First-principles data

Calculations on the band of the Si-O stretch of OH bonded to Si (mixed with the bend of OH bonded to Si; motion of the slab's own bonds; 4 modes per cell) at the reacting site before the step O-H* + Ru(EtCp)(dmpd) → O-Ru(EtCp)* + Hdmpd (dmpd = 2,4-dimethylpentadienyl) on α-cristobalite SiO₂(101) slab bearing 4.9 single silanols (≡Si-OH) per square nanometer of surface (1.6 nm² cell) with PBEsol (remark: not checked against measurements) yield an IR intensity per cell with the field normal to the surface of 300 km/mol.
With r²SCAN+rVV10, we obtain for the band of the wag of GeH2 bonded to two Si (mixed with the twist of GeH2 bonded to two Si; 2 modes per cell) at the reacting site before the step H* + H* → H2(g) (with one atom from each of two neighbouring top atoms that aren't dimerised (GeH-H and GeH-H); each site atom also has an outer H) on H-covered Si(001)-2×1 (2.4 nm² cell) (remark: not checked against measurements; this method's intensities are noisy on Si and Ge, and weak ones by twofold or more) an IR intensity per cell with the field normal to the surface of 0.0 km/mol.